Simulation summary

formula & space group & case & theory & remark & isotropic hyperfine coupling constant of ¹⁷⁷Hf [MHz] & dipolar ¹⁷⁷Hf hyperfine coupling constant T (A∥ = a_iso + 2T) [MHz] \\
\hline
monoclinic hafnium(IV) oxide & P2_1/c, monoclinic & Al-on-Hf substitution complexed with an Y-on-Hf substitution (Al(Hf)–Y(Hf)), charge -1, spin 1/2, about C1 symmetry, nucleus: Hf with 7 O at 2.07 to 2.21 Å, 3.17 Å from the atom with the most spin & DD-PBE0 on HSE06 geometries & this charge is never the stable one; the isotropic part lacks core polarization & -8.37 & -0.37 \\